Computed values

[r2SCAN+D3(BJ)] triclinic C₇H₁₁NO₅ (P1̄), ε_[010] = +2%, uniaxial: energy relative to the unstrained cell = 0.130 meV/atom, uniaxial stress, positive in tension = 0.252 GPa
[vdW-DF2] ZrSnS4 (P-4m2), -2% uniaxial strain along [001]: energy relative to the unstrained cell = 1.355 meV/atom, uniaxial stress, positive in tension = -0.802 GPa
[DFT-PBEsol] orthorhombic PdSn₄ (Ccce), ε_[100] = +3%, uniaxial (remark: doubtful): energy relative to the unstrained cell = 5.830 meV/atom
[PET-OMAD-S (machine-learned potential)] Sc3RhNi2Ge3 (Amm2), +6.75% shear strain between [001] and [010]: energy relative to the unstrained cell = 15.85 meV/atom, shear stress = 4.815 GPa
[DFT-r2SCAN] orthorhombic ZrPtSi (Pnma), under uniaxial strain of +2% in the [001] direction, other dimensions fixed: energy relative to the unstrained cell = 7.121 meV/atom, uniaxial stress, positive in tension = 6.733 GPa
[PET-OMAD-S (machine-learned potential)] hexagonal In₅C₃N (P6₃mc), (101̄0) in-plane biaxial strain of +0.75%: energy relative to the unstrained cell = 1.024 meV/atom, mean in-plane stress, positive in tension = 1.312 GPa
[PET-OMat-S (machine-learned potential)] rhombohedral ErOF, (0001) in-plane biaxial strain of -1%: energy relative to the unstrained cell = 2.019 meV/atom, mean in-plane stress, positive in tension = -2.523 GPa
[DFT-PBEsol] A15 Mo₃Al, under biaxial strain of +2.25% in the (111) plane, other dimensions fixed: energy relative to the unstrained cell = 23.83 meV/atom, mean in-plane stress, positive in tension = 11.10 GPa